{"compound": "hydroxylated α-cristobalite SiO2(101) with 4.9 single silanols per nm²", "system": "reaction O-H* + GaMe3 → O-GaMe2* + CH4 (first ligand exchange), surface supercell of 1.63 nm²", "method": "transition-state theory on rev-vdW-DF2//r²SCAN+rVV10", "remark": "r2SCAN+rVV10 missed its lab check on barriers", "log10 of the rate of crossing the barrier in s⁻¹ (from the gas at 1 Torr, per free site, 100 °C)": 0.6, "log10 of the rate of crossing the barrier in s⁻¹ (from the gas at 1 Torr, per free site, 200 °C)": 0.6, "log10 of the rate of crossing the barrier in s⁻¹ (from the gas at 1 Torr, per free site, 300 °C)": 0.6, "log10 of the rate of crossing the barrier in s⁻¹ (from the gas at 1 Torr, per free site, 400 °C)": 0.6, "log10 of the rate constant of crossing the barrier in s⁻¹ (from the adsorbed state, 100 °C)": 5.5, "log10 of the rate constant of crossing the barrier in s⁻¹ (from the adsorbed state, 200 °C)": 7.1}
{"compound": "reaction 2 Ni(EtCp)2(g) + SiCl4(g) + 4 H2(g) → Ni2Si(s) + 4 EtCpH(g) + 4 HCl(g)", "system": "EtCpH: 1-ethylcyclopentadiene", "method": "ωB97M(2) with measured sublimation enthalpies and rev-vdW-DF2's formation energy of the solid", "remark": "the same calculation in ωB97M-V missed its lab check", "reaction enthalpy at 298 K [eV]": 1.72}
{"compound": "isolated slab with 6 metal-atom layers built from bulk P42/nmc ZrO2 in the (001) orientation", "system": "indexed with a = 3.6 Å, b = 3.6 Å, c = 5.2 Å, coverage of 2 HCl per 26 Å² on each surface", "method": "one-shot HSE06 on r²SCAN+rVV10 orbitals and geometries", "remark": "not checked against measurements", "surface energy (mean of both faces, relative to the crystal and free HCl at 0 K) [J/m2]": -0.08, "energy relative to the bulk monoclinic (P21/c) phase and free HCl at 0 K [meV per cation]": 74.2, "energy of the crystal that it was cut from relative to the bulk monoclinic (P21/c) phase [meV per cation]": 96.6, "energy change from the bare film (per HCl taken up, negative if favorable) [eV]": -1.091}
{"compound": "wurtzite gallium(III) nitride", "space_group": "#186", "system": "Pt_i, total magnetization (μB): 0 for q = +2, 1 for q = +1", "method": "DFT (r2SCAN)", "remark": "other motions may carry the capture; such barriers missed their lab check, and real ones can be far lower", "Marcus capture barrier (electron capture at charge +2) [eV]": 0.66}
{"compound": "unsupported 7-cation-layer slab model of the rutile (P42/mnm) TiO2 (001) surface", "system": "nothing adsorbed on either face", "method": "one-shot HSE06 on r²SCAN+rVV10 orbitals and geometries", "remark": "not checked against measurements", "surface energy (mean of both faces) [J/m2]": 1.57}
{"compound": "a-InGaZnO (In:Ga:Zn = 2:2:1)", "system": "Ga atom (bonded to 4 O; 4.00 Å from the defect) at interstitial H (charge -1; as H on metal; nearest metals Ga at 1.6 Å, Ga at 2.4 Å, Zn at 2.5 Å, Zn at 3.0 Å and In at 3.5 Å)", "method": "LAK on r²SCAN geometries", "remark": "such values missed their lab check; a learned potential made the glass; usually not the lowest form at this charge; includes a lasting rearrangement of the glass", "quadrupole coupling C_Q of ⁷¹Ga [MHz]": -13.5}
{"compound": "bare Cu(111)", "system": "ordered monolayer of the thiol C12H26S (R-SH → RS* + ½ H2, R = dodecyl), 4.55 molecules per nm², 1 per cell", "method": "rev-vdW-DF2", "remark": "this kind of calculation missed its lab check; without the metal adatoms that real thiolates bind", "monolayer thickness (from the uncoated surface's top atom to the molecules', not counting H) [Å]": 14.2}
{"compound": "low-density a-InGaZnO4 (ρ = 5.24 g/cm³)", "system": "Ga atom (bonded to 4 O; 3.24 Å from the defect) at an O vacancy holding two H (charge +2; as one H on metal and a hydroxyl; the missing O was bonded to 2 In and 1 Ga; nearest metals Ga at 1.8 Å, In at 2.3 Å, In at 2.4 Å, Ga at 3.2 Å and In at 3.4 Å)", "method": "DFT (r2SCAN)", "remark": "not checked against measurements; a learned potential made the glass; without the cell's charged background, about 0.2 eV higher per unit of positive charge; with the core hole its sign may differ", "initial-state Ga 1s binding-energy shift (relative to its element's mean in the defect-free film) [eV]": 0.36, "initial-state Ga 1s binding-energy shift (relative to the same atom without the defect) [eV]": 0.45}
{"compound": "surface reaction CHCHCHCHCH_ads → CHCHCHCHC_ads + H_ads on single-crystal Rh(111)", "method": "harmonic transition-state theory on RPBE//rev-vdW-DF2", "log10 of the forward rate constant in s⁻¹ (200 °C)": 10.2, "log10 of the forward rate constant in s⁻¹ (300 °C)": 10.7, "log10 of the forward rate constant in s⁻¹ (400 °C)": 11.1, "log10 of the backward rate constant in s⁻¹ (300 °C, per site at unit coverages)": 8.0}
{"compound": "bixbyite indium sesquioxide", "system": "substitutional vanadium impurity at the indium site, substitutional on Wyckoff letter d (multiplicity 24), surrounded by 6 oxygen atoms averaging 2.19 Å away", "method": "DFT (r2SCAN)", "Bader charge of the V atom (defect charge +2) [e]": 2.35}
{"compound": "aqueous cleavage of the Si-C bond of Si(OH)3-C2H5 (a cluster model of a low-k film, as made or after a plasma) by OH⁻", "system": "3 extra explicit H2O, [etchant] = 1 M, associative pathway", "method": "ωB97M-V/SMD//B3LYP-D4", "remark": "this method missed its lab check", "Gibbs energy barrier at 25 °C (largest rise from the reactants or any minimum reached first) [kJ/mol]": 137.4, "log10 of the Eyring rate per bond in s⁻¹ (25 °C, 1 mol/L of etchant)": -11.3, "log10 of the second-order Eyring rate constant per bond in L mol⁻¹ s⁻¹ (25 °C, dilute limit)": -11.0}
{"compound": "cyclo[C(CH2CH3)(SiI2)CHCHCHCH]* → EtCp* + SiI2* on Ni/Si-terminated NiSi(111)", "method": "harmonic transition-state theory on r²SCAN+rVV10//rev-vdW-DF2", "remark": "the same calculation in rev-vdW-DF2 missed its lab check on barriers; the surface itself rearranges; a bond is so stretched that an adsorbate may be little more than its pieces", "log10 of the backward rate constant in s⁻¹ (300 °C, per site at unit coverages)": -1.2}
{"compound": "La in place of Hf paired with a vacancy of O at the 180° domain wall on (110) in polar orthorhombic (Pca21) HfO2", "system": "with the tetragonal pattern reversed and the polar layers in register, charge +1, defect at (0, 0, 0) and (0.25, -0.25, 0.25) of the non-polar parent's cell, 3-fold O site, one defect per 73 Å² of wall", "method": "r²SCAN on r²SCAN+rVV10 geometries", "remark": "not checked against measurements; the wall slides freely from some places; uncorrected for its images' field, which can attract the wall", "binding energy to the wall (positive if they attract) [eV]": 1.153}
{"compound": "Si(100)-(2×1):H with one H per dimer atom", "system": "etch step (*Si)2(*SiH)SiH + HCl(g) → (*Si)2SiHCl + *SiH2 (HCl breaking the Si-Si dimer bond; doped with As; As in place of a subsurface Si, two bonds from the site), in-plane cell area of 1.18 nm²", "method": "RPBE//r²SCAN+rVV10", "remark": "not checked against measurements; a state is metallic, and so sensitive to the k-mesh; for very heavy doping, and the dopant's effect is uncertain by about 0.1 eV", "reaction energy (from the separated reactants to the product) [eV]": -0.31}
{"compound": "HCl-mediated In–N bond scission in aqueous [In(OH)3–NH2]⁻ (cluster model for InN in alkaline media)", "system": "pathway with the new ligand coordinating to the metal first, 3 additional explicit waters, preformed etchant complex at 1 mol/L", "method": "PBE0-D3(BJ)/SMD//B3LYP-D4", "remark": "this method missed its lab check; the metal has fewer neighbors than in many solids, so may react far more easily than its film; the metal may hold too few waters; ωB97M-V's barriers on metals are below measured ones", "Gibbs energy barrier at 25 °C (largest rise from the reactants or any minimum reached first) [kJ/mol]": 34.2, "log10 of the Eyring rate per bond in s⁻¹ (25 °C, 1 mol/L of preassociated etchant)": 6.8}
{"compound": "gaseous HfHF", "system": "name: fluorohydridohafnium", "method": "B2GP-PLYP-D3(BJ)//ωB97X-D3(BJ)", "remark": "not checked against measurements", "vertical ionization energy [eV]": 7.33, "adiabatic ionization energy [eV]": 7.09, "adiabatic electron affinity [eV]": 0.68, "anion vertical detachment energy [eV]": 0.79}
{"compound": "a-Al2O3 slab with 7.2 surface OH per nm²", "system": "reaction O-[C3H9Si]* + MoO2Cl2 → O-MoOCl2(O[C3H9Si])* at a full inhibitor layer of (diethylamino)trimethylsilane (bound by SiMe3(NEt2) + H* → SiC3H9* + C4H11N; 2.7 per nm²), surface cell area 1.11 nm², p = 10 Pa", "method": "transition-state theory on ωB97M-V//r²SCAN+rVV10", "remark": "not checked against measurements; one patch of a glass that a learned potential made; the product can fall back, so it assumes a further step that takes 1 s; the slab has a lower form; with estimated vibrations", "log10 of the net rate per site in s⁻¹, ignoring competing reactions (250 °C)": -9.7, "log10 of the net rate per site in s⁻¹, ignoring competing reactions (400 °C)": -10.6, "log10 of the net rate per site in s⁻¹, ignoring competing reactions (550 °C)": -11.3}
{"compound": "tetragonal (P42/nmc) HfO2 doped with La on 6.25% of the cation sites, with compensating vacancies on 1.56% and uncompensated vacancies on 1.56% of the O sites", "system": "σ = 0, single SQS configuration, Hf30La2O62", "method": "DFT (r2SCAN)", "remark": "the same calculation in r2SCAN+rVV10 missed its lab check; the tetragonal cell is distorted, and is tetragonal only on average", "mean static permittivity (at fixed strain)": 32.6, "lowest principal static permittivity (at fixed strain)": 26.2, "middle principal static permittivity (at fixed strain)": 31.8, "highest principal static permittivity (at fixed strain)": 39.7}
{"compound": "isolated neutral Ru–La atom pair", "system": "best candidate found for the electronic ground state", "method": "scalar-relativistic r²SCAN", "energy of the next electron configuration found above the lowest (0.5 Å apart) [eV]": 0.62, "energy of the next electron configuration found above the lowest (0.6 Å apart) [eV]": 0.25, "energy of the next electron configuration found above the lowest (0.7 Å apart) [eV]": 0.08, "energy of the next electron configuration found above the lowest (0.8 Å apart) [eV]": 0.01, "energy of the next electron configuration found above the lowest (0.9 Å apart) [eV]": 0.92, "energy of the next electron configuration found above the lowest (2 Å apart) [eV]": 0.93}
{"compound": "rock salt magnesia", "system": "V_Mg, minimum-energy configuration at every charge state", "method": "HSEsol", "remark": "not checked against measurements", "transition level above valence band (-1/-2) [eV]": 1.01, "pressure coefficient of the transition level's height above the valence band (-1/-2) [meV/GPa]": 12, "pressure coefficient of the transition level's depth below the conduction band (-1/-2) [meV/GPa]": 52}
{"compound": "dissociative (e,2e) reaction of gas-phase SnCl2Br2 leading to neutral SnClBr2 and the Cl⁺ ion", "method": "ωB97M-V//ωB97X-D3(BJ)", "remark": "not checked against measurements", "thermochemical threshold energy at 0 K [eV]": 16.49}
{"compound": "hydroxylated monoclinic HfO2(-111), with 2.3 terminal OH and 2.3 bridging OH per nm²", "system": "C atom (in C3H9Si; bonded to 3 H and Si; one of 3 alike) of the adsorbed product of the step O-H* + SiMe3(NMe2) → O-SiMe3* + HNMe2, coverage 0.76 per nm²", "method": "r²SCAN on r²SCAN+rVV10 geometries", "remark": "the product may have lower forms", "Bader charge of C (ground state) [e]": -0.73, "Bader charge of C (with the core hole, counting its charge) [e]": -1.41, "adsorbate's gain of Bader electrons with the core hole (which overstates the charge transfer)": 0.09, "range of the initial-state C 1s shifts over the like atoms (highest less lowest) [eV]": 0.34}
{"compound": "defect complex of Ge_Ga and H near the interface of amorphous Al2O3 on amorphous InGa3Zn2O8", "system": "2.1 Å from interface 1 on the amorphous InGa3Zn2O8 side", "method": "TASK", "remark": "one site in one model; one charge is only metastable; the glass itself may hold the carrier; includes a wider rearrangement of the stack; the same calculation in HSE06 missed its lab check", "transition level above valence band of amorphous InGa3Zn2O8 (+2/+1) [eV]": 2.86}
{"compound": "scandium trialuminide", "space_group": "#221", "system": "Cl_Sc", "method": "RPBE", "remark": "not checked against measurements", "formation energy relative to that of Cl's most stable site (extreme Al-rich limit, where a native defect costs no energy) [eV]": 0.00, "formation energy relative to that of Cl's most stable site (extreme Sc-rich limit, where a native defect costs no energy) [eV]": 2.17, "formation energy relative to that of Cl's most stable site (chemical potentials midway between their two extremes) [eV]": 0.69}
{"compound": "gas-phase reaction AsPh3 → AsPh2 + Ph", "method": "r²SCAN-D4//PBE0-D3(BJ)", "remark": "not checked against measurements", "bond dissociation enthalpy at 298 K [kJ/mol]": 277.6}
{"compound": "wurtzite zinc(II) oxide", "system": "Sb_Zn, 1×10²⁰ cm⁻³ of defects in the +3 charge state, neglecting phonon-carrier scattering", "method": "HSE06 (partly with r²SCAN force constants) + T-matrix and Boltzmann transport", "remark": "the same calculation in r2SCAN missed its lab check on dopants that give free carriers; the defect's scattering is probably a little low; the change in the bonds probably reaches beyond the atoms calculated; the longest shear waves are probably too slow", "mean phonon-defect scattering rate (0.5 THz) [ns⁻¹]": 0.15, "mean phonon-defect scattering rate (1 THz) [ns⁻¹]": 2.1}
{"compound": "CH2CH2OH on W(110)", "method": "RPBE//rev-vdW-DF2", "remark": "the same calculation in rev-vdW-DF2 missed its lab check", "formation energy (against CH4(g), H2O(g) and H2(g)) [eV]": 2.03}
{"compound": "CoAl", "space_group": "Pm-3m", "system": "B trapped at a vacancy of Al", "method": "DFT (r2SCAN)", "remark": "not checked against measurements; run without spin, though r2SCAN would give the crystal moments", "log10 of the vacancies per host atom needed to trap half of the B (100 °C)": -62.0, "log10 of the vacancies per host atom needed to trap half of the B (400 °C)": -34.9, "log10 of the vacancies per host atom needed to trap half of the B (800 °C)": -22.5}
{"compound": "interstitial Mo inside the layer in free-standing monolayer MoS2 (2H) under 2% biaxial tension", "method": "rev-vdW-DF2", "most stable charge with Fermi level in mid gap [e]": 0.00}
{"compound": "isolated slab with 6 metal-atom layers built from bulk ferroelectric Pca21 Hf0.5Zr0.5O2 in the (010) orientation", "system": "[001] polar axis, Hf and Zr on alternating atomic planes, H2O adsorbed on both surfaces at 3 per 27 Å² each", "method": "r²SCAN+rVV10", "remark": "not checked against measurements; some molecules are loosely bound and turn easily; sensitive to the arrangement of H; the k-mesh can miss a band edge", "ionisation energy (mean of both faces) [eV]": 6.36, "electron affinity (mean of both faces) [eV]": 1.75, "theoretical band gap (counting any surface states) [eV]": 4.61}
{"compound": "gas-phase reaction Si(OH)2 → Si(OH) + OH", "method": "a collision-limit estimate on CCSD(T)//PBE0-D3(BJ)", "remark": "not checked against measurements", "log10 of an upper bound on the high-pressure rate constant in s⁻¹ (200 °C)": -39.7, "log10 of an upper bound on the high-pressure rate constant in s⁻¹ (300 °C)": -29.7, "log10 of an upper bound on the high-pressure rate constant in s⁻¹ (400 °C)": -22.7}
{"compound": "aqueous oxidation of the Ge-H bond of GeH(GeH3)2-H (a cluster model of germanium) by H2O2 with NH3", "system": "one-step oxidation mechanism, with 3 additional explicit waters, etchant as a preformed complex at 1 M", "method": "ωB97M-V/SMD//B3LYP-D4", "remark": "this method missed its lab check; B3LYP-D4 and ωB97M-V disagree, so the saddle may be misplaced; probably too high, as this functional overestimates saddles with a long O-O bond; ωB97M-V's barriers for Ge and SiGe are far above those from measured etch rates", "Gibbs energy barrier at 25 °C (largest rise from the reactants or any minimum reached first) [kJ/mol]": 154.7, "log10 of the Eyring rate per bond in s⁻¹ (25 °C, 1 mol/L of preassociated etchant)": -14.3}